Simulation summary

amorphous HfO2 surface model (OH coverage = 6.7 nm⁻²), band of the bend of OH bonded to two Hf (the 3rd highest in wavenumber of 5 such; 3 modes per cell), cell area 1.2 nm²
functional: rev-vdW-DF2
remark: such values missed their lab check in r2SCAN+rVV10; one small patch, and a learned potential made the glass
intensity-weighted mean harmonic frequency: 777 1/cm

rock salt zirconium mononitride [Fm-3m], r2SCAN lattice parameters and atomic positions
functional: r2SCAN
ρ₀λ figure of merit in the constant-mean-free-path approximation: 6.69 ×10⁻¹⁶ Ω m²

am-InGaZnO4, Ga atom (neighbours O at 1.85, 1.85, 1.87 and 1.87 Å; nearest metal Ga at 3.03 Å; 3.84 Å from the defect) at interstitial H (charge +1; as a hydroxyl; nearest metals Zn at 2.2 Å, Zn at 2.4 Å, In at 2.5 Å, Ga at 2.7 Å and Ga at 2.8 Å)
functional: r2SCAN
remark: not checked against measurements; a learned potential made the glass; without the cell's charged background, about 0.2 eV higher per unit of positive charge; with the core hole its sign may differ
Ga 1s XPS binding energy shift (initial-state approximation) referenced to the mean of all Ga sites in the defect-free film: 0.33 eV
initial-state Ga 1s core-level binding energy shift relative to the same atom in the defect-free structure: 0.40 eV

surface of dried amorphous SiO2, with exposed Si atoms under strain and 1.4 free OH per square nanometre, F atom (bonded to B; one of 3 alike) of intact adsorbed BF3, 0.69 nm⁻² coverage
functional: r²SCAN ΔSCF on r²SCAN+rVV10 geometries
remark: not checked against measurements; one small patch, and a learned potential made the glass; the surface is metastable, as it has a lower form; at best metastable, as a reacted form is lower
F 1s CLS vs. B-bonded F in gas-phase BF3: -3.51 eV
ΔBE_initial(F 1s) vs. F bonded to B in BF3(g): -2.13 eV
core-hole screening part of the F 1s CLS relative to F bonded to B in an isolated BF3 molecule: -1.38 eV

SiOH adsorbed on Ru(0001)
functional: optB88-vdW//rev-vdW-DF2
remark: the same calculation in rev-vdW-DF2 missed its lab check
formation energy relative to H2O(g), SiH4(g) and H2(g): -2.47 eV

acetone adsorbed on bare RuAl(110), molecularly adsorbed at 1.00 per nm²
functional: vdW-DF2
closest bonding distance of adsorbate C to surface Ru: 2.19 angstrom

diamond cubic silicon [Fd-3m], Pt-B pair (Pt_Si–B_Si), +1 charge state, C_3v configuration
functional: HSE06 at r²SCAN's lattice
⟨d(B–Si)⟩ (defect B, 3 neighbors, 64-site cell, 1 k-point): 2.090 angstrom

amorphous In-Zn-O with In:Zn = 1:5, O atom (bonded to 1 In and 3 Zn; 2.95 Å from the defect) at an O vacancy holding two H (charge +2; as one H on metal and a hydroxyl; the missing O was bonded to 1 In and 3 Zn; nearest metals Zn at 1.9 Å, Zn at 2.2 Å, In at 2.3 Å, Zn at 2.8 Å and Zn at 3.1 Å)
functional: LAK on r²SCAN geometries
remark: such values missed their lab check; a learned potential made the glass
¹⁷O quadrupolar coupling constant C_Q: -3.51 MHz

Mo(110) with adsorbed BCl2
functional: r²SCAN+rVV10//rev-vdW-DF2
remark: the same calculation in rev-vdW-DF2 missed its lab check; some starts fell apart, so it may be short-lived
formation energy relative to HCl(g), BH3(g) and H2(g): -3.57 eV

Ge (germanium) [Fd-3m], Sn substituting for Ge at an intrinsic stacking fault (ISF) on (111), in the q = 0 charge state
functional: PBEsol on rescaled r²SCAN geometries (VASP)
remark: not checked against measurements
segregation energy at the site closest to the fault plane (negative = bound): -0.041 eV

a-Si3N4 with 4.3 NH2/nm² and 4.3 NH/nm², reaction [C6H5S]* + HfCl4 → Cl* + [C6H5S]HfCl3 at a full inhibitor layer of benzenethiol (bound by PhSH + NH2* → C6H5S* + NH3; 3.4 per nm²), less one molecule per cell,, 1.16 nm² supercell
functional: ωB97M-V//r²SCAN+rVV10
remark: not checked against measurements; its edge-sharing tetrahedra may be unusually reactive; one patch of a glass that a learned potential made; the slab has a lower form
ΔE_rxn (separated reactants → adsorbed products): -0.98 eV
reaction energy from the separated reactants to the separated products: 0.66 eV

YNiAl4 [Cmcm], r2SCAN-relaxed structure, a < c < b
functional: HSE06
areal ballistic conductance for transport normal to the (001) plane: 0.496 ×10¹⁵ S/m²
areal ballistic conductance for transport normal to the (100) plane: 0.544 ×10¹⁵ S/m²
areal ballistic conductance for transport normal to the (010) plane: 0.313 ×10¹⁵ S/m²
areal ballistic conductance for transport normal to the (110) plane: 0.531 ×10¹⁵ S/m²
areal ballistic conductance for transport normal to the (101) plane: 0.535 ×10¹⁵ S/m²
areal ballistic conductance for transport normal to the (011) plane: 0.466 ×10¹⁵ S/m²